Computed values

Nb<sub>2</sub>Co<sub>2</sub>GaSb (space group I-42d); DFT-HSE06; volume 16.0 Å³ per atom
Ag<sub>4</sub>Ni<sub>4</sub>Bi (space group I4/mmm); DFT-PBEsol; elastic constant C13 112.8 GPa; elastic constant C33 187.4 GPa; elastic constant C44 47.47 GPa; largest spin moment on one atom 0.043 μB; Poisson's ratio (Hill average) 0.369; longitudinal speed of sound in a polycrystal 4.127 km/s
Cs2Ag2HfSe4 (space group C222); PET-OMat-S (machine-learned potential); volume 33.3 Å³ per atom
Al<sub>3</sub>GaS<sub>4</sub>F<sub>4</sub> (space group P3m1); HSE06+D3; electron effective mass 0.36 electron masses
Rb2Si2Se5 (space group C2/c); DFT-HSE06; volume 34.8 Å³ per atom
MnSnS<sub>4</sub> (space group P2/m), no spin; MS2; theoretical band gap 0.00 eV
Pd<sub>2</sub>AuCuSn<sub>4</sub> (space group P-3m1); SG4; density of states within about 0.2 eV of the Fermi level 0.349 states/eV per atom
Mn<sub>2</sub>HfTeO<sub>8</sub> (space group Cmmm), spins ferromagnetic; DFT-r2SCAN (remark: doubtful: it relaxed to a cell whose proportions differ from the given one's by over 8%); magnetic moment 0.67 μB per atom
cubic SmCo3B (space group Pm-3m, No. 221), keeping the SmRh3B lattice; DFT-r2SCAN; theoretical band gap 0.00 eV
Cs<sub>2</sub>MgPbP<sub>2</sub> (space group P-4m2), on the lattice of Cs2MgCdP2; N12-SX; theoretical band gap 0.00 eV
WCr<sub>2</sub>PtC (space group P4/mmm); DFT-r2SCAN; magnetic moment 0.00 μB per atom
V<sub>10</sub>FeCo (space group I4/mmm); SevenNet-0 (machine-learned potential); volume 12.9 Å³ per atom
Cu<sub>4</sub>CdHgSn<sub>2</sub>Se<sub>4</sub>Te<sub>4</sub> (space group Amm2); DFT-PBEsol; volume 26.7 Å³ per atom
FeRh2In3 (space group P4/mmm); DFT-HSE06 (remark: not the ground state); volume 16.5 Å³ per atom
In4Bi (space group C2/m); TM (remark: doubtful: it includes the strain energy of another functional's geometry); formation energy 0.01 eV per atom
Sr<sub>2</sub>RuAlO<sub>6</sub> (space group Fm-3m); DFT-PBEsol (remark: not the ground state); volume 11.3 Å³ per atom